BiIr2AsS2 [P21, no. 4] was studied in hybrid DFT (HSE06), where its calculated band gap equals 1.67 eV.
V<sub>2</sub>Se<sub>5</sub> [No. 59] was studied in r²SCAN+D3(BJ), where its calculated band gap equals 0.33 eV.